First-principles data

Q: What does r²SCAN shifted to the HSE06 gap give for La$_3$WO$_6$Cl$_3$ (space group P6$_3$/m)?
A: The refractive index at 589 nm (across c) is 2.11 and the refractive index at 589 nm (along c) is 2.20.